Computed values

Rb4NaVWO4F8 [Pmm2], no spin; r²SCAN+rVV10; mean atomic volume: 16 Å^3/atom
ThY$_4$N$_5$ [C2/m]; r2SCAN meta-GGA; modulus of rigidity: 114 GPa; Young's modulus: 279 GPa
Zn$_2$Fe$_3$B(110) surface [P4$_1$32]; r2SCAN meta-GGA; workfunction: 4.4 eV
Al$_3$Cu$_3$Ni$_2$ [Pn-3m]; r2SCAN meta-GGA; magnetic moment per atom: 0.0 μB per atom
Zr$_4$Si$_5$Se$_3$ [P4mm]; DFT (PBEsol); E$_{form}$: -1.0 eV per atom
TaTiC$_2$ [R-3m]; r²SCAN, with faces that a learned potential relaxed and DFT didn't; formation energy of a 5 nm nanoparticle from MLIP-relaxed slabs (no DFT relaxation): -0.687 eV per atom
AlLi$_3$GeSe$_5$ [Pna2$_1$]; HSE06 hybrid DFT; calculated minimum direct band gap: 3.04 eV; calculated band gap including spin-orbit coupling: 2.77 eV
Sn$_2$Mg$_6$NaRb$_3$O$_{12}$ [C2/m]; r²SCAN+rVV10; crystallographic density D$_x$: 4.94 g/cm3; cohesion energy: 4.68 eV per atom
Ga$_2$Sr$_2$Ge$_2$O [P6$_3$/mmc]; HSE06 hybrid DFT; calculated electronic band gap: 0.7 eV
ZnCuNiLiSb$_2$ [I2$_1$2$_1$2$_1$]; r²SCAN+rVV10; mean atomic volume: 17 Å^3/atom
TcY$_6$CaSi$_8$O$_{28}$ [P1]; r2SCAN meta-GGA; E$_{form}$: -3.3 eV per atom
Mo$_3$Na$_4$Te$_5$ [P2$_1$/c]; r2SCAN meta-GGA; modulus of rigidity: 12 GPa; Young's modulus: 31 GPa
β-boron oxide; GW (G0W0 from r²SCAN); calculated electronic band gap: 12.1 eV; vs measured: B2O3 (phase not stated): band gap 9.0 eV
GaIr$_2$Ge$_2$(102) surface [P-4c2]; r2SCAN meta-GGA; surface formation energy: 0.8 J/m2
Ag5InTe4 [P-42m]; r²SCAN+rVV10; mean atomic volume: 28 Å^3/atom
potassium permanganate (KMnO4) [Pnma]; r²SCAN+U; E$_{form}$: -1.4 eV per atom; vs measured: formation enthalpy -813.4 kJ/mol (298 K)
Ni3Pt13Cu2 [P-31m]; r2SCAN meta-GGA; magnetic moment per atom: 0.2 μB per atom
GeO2 [I-42d], ion: H, by: interstitial, directions: 3; HSE06 (on a learned potential's structures, which DFT didn't relax again where its forces were small, with any size correction from that potential's own relaxations, and in HSE06's lattice); 3D migration barrier of interstitial H (HSE06): 0.37 eV
CaBi2O4 [C2/m]; r²SCAN+U; E$_{form}$: -1.9 eV per atom
Fe$_3$Ta$_2$Si [P6$_3$/mmc]; r2SCAN meta-GGA; bulk elastic modulus: 200 GPa
RbTiO3 [C2/m], (001) surface; r2SCAN meta-GGA; surface formation energy: 0.4 J/m2
CrGeO$_5$ [Pc]; r²SCAN+rVV10; magnetic moment per atom: 0.0 μB per atom
KGdRu3GeSi2 [P4/nmm]; r2SCAN meta-GGA; mean atomic volume: 22 Å^3/atom
Be$_2$PN$_3$ [Cmc2$_1$]; r2SCAN meta-GGA; crystallographic density D$_x$: 3.22 g/cm3; cohesion energy: 5.38 eV per atom
Sn$_5$Hf$_{18}$PdO$_{48}$ [C2]; B3LYP; calculated electronic band gap: 3.7 eV
Sr3(BO3)2 [R-3c]; HSE06 hybrid DFT; E$_{form}$: -3.0 eV per atom
V3Mn5Si16 [I4/mmm], (102) surface; r2SCAN meta-GGA; surface formation energy: 2.0 J/m2
Zr$_3$HfCa$_4$S$_{12}$ [R3]; r2SCAN meta-GGA; magnetic moment per atom: 0.0 μB per atom
Ni3N [P6322], (11-21) surface; r2SCAN meta-GGA; non-dissociative H$_2$S adsorption energy with the r2SCAN functional: -1.20 eV
SnMgCa$_2$Te$_4$ [R-3m], H at an interstitial site; the study of a defect (r²SCAN+rVV10, against HSE06's band edges); defect formation energy at mid-gap under the most favorable growth conditions: 1.52 eV
Lu5Si9N17 [P-42m]; r²SCAN+U ΔSCF, scaled to measurement (remark: in a strongly distorted host); estimated lowest 4f→5d absorption energy of Ce³⁺: 2.21 eV
La$_3$Li$_3$Sb$_4$ [I-43d]; r2SCAN meta-GGA; crystallographic density D$_x$: 6.02 g/cm3; energy relative to the most stable decomposition products: 190 meV per atom; cohesion energy: 3.72 eV per atom